DFT results

crystal	case	method	remark	nearest-neighbor distance from the molecule's Si to surface H [Å]	sum of the Bader net atomic charges over the adsorbed molecule [e]
a-Si3N4 with 4.3 NH2/nm² and 4.3 NH/nm²	(diisopropylamino)silane adsorbed, A = 1.16 nm² per cell	r²SCAN+rVV10	one patch of a glass that a learned potential made; the slab has a lower form	2.71	-0.01